Computed values

Calculations on an N atom (bonded to 2 C, and to 2 Mo of the surface) of intact adsorbed pyridine on Mo(110)-(2×1) with 0.5 ML of O in threefold hollow sites (at a coverage of 0.89/nm²) with r2SCAN+rVV10 yield a bond length N-C of 1.35 Å, a shortest bond length N-Mo (to the surface) of 2.34 Å, a longest bond length N-Mo (to the surface) of 2.57 Å and a height above the adsorbate-free surface's top heavy atom of 1.0 Å.
With r2SCAN+rVV10, we obtain for Pt cluster with 5 atoms on a free-standing MoS₂ single layer containing V_S at one in 16 top S sites (most stable cluster geometry obtained, surface reaction not included) (remark: this method missed its lab check) an energy per atom relative to the bulk metal of 1.44 eV and a binding energy per atom against free atoms (positive if bound) of 4.67 eV.
Calculations on an O-for-C substitution next to a vacant C site in 4H-SiC (4H polytype, charge -1, spin 1/2, on the hexagonal site of C and the quasi-cubic site of C, about Cs symmetry, nucleus: Si with 4 C at 1.88 to 1.92 Å, 4.15 Å from the atom with the most spin) with DFT-HSE06 yield a net spin on the atom (in its Voronoi cell) of 0.008 electrons, a net s spin on the atom (in its PAW sphere) of 0.003 electrons and a net p spin on the atom (in its PAW sphere) of -0.001 electrons.
With rev-vdW-DF2//r2SCAN+rVV10, we obtain for the reaction [C4H10O3P]H* + MoCl5 → [C4H10O3P]MoCl4* + HCl at a full inhibitor layer of butylphosphonic acid (bound by BuPO3H2 → PC4H10O3* + ½ H2; 5.4 per nm²) on bare W(110) surface (1.48 nm² surface unit cell) (remark: not checked against measurements; from a constrained structure, not a true saddle) a transition-state energy (relative to the separated reactants) of 1.09 eV.